## Nb9PdAs7 (space group P-6)
r²SCAN results
Nb 4d orbital occupancy per atom: 4.4
occupied Nb 4d band centre relative to EF: -2.76 eV
Pd 4d orbital occupancy per atom: 9.1
occupied Pd 4d band centre relative to EF: -4.05 eV
As 4s orbital occupancy per atom: 1.4
occupied As 4s band centre relative to EF: -12.28 eV

## Cu₂Hf₃Zn₄ (space group C2/m)
r²SCAN results
ε2^inter(3 eV): 9.7
ε2^inter(5 eV): 8.9